Computed values

orthorhombic intermetallic Mn3Ir5 (Cmmm) by r2SCAN → cell volume per atom 14 A^3/atom
(11-20) hexagonal intermetallic SrAuAl surface (P-6m2) by r2SCAN → surface energy σ 0.8 J/m^2
W3C2 (P63/mmc) by r2SCAN → total magnetic moment per atom 0.0 μB/atom
orthorhombic ruthenium zinc hydride RuZn3H (Imma) by r2SCAN → total magnetic moment per atom 0.0 μB/atom